{"formula": "Ba2Mg2AsPH2", "sg": "P31m", "xc": "PBEsol+D3", "remark": "doubtful: it includes the strain energy of another functional's geometry", "alloy formation enthalpy from the P3m1 parent compounds BaMgAsH and BaMgPH [meV per atom]": 0.637}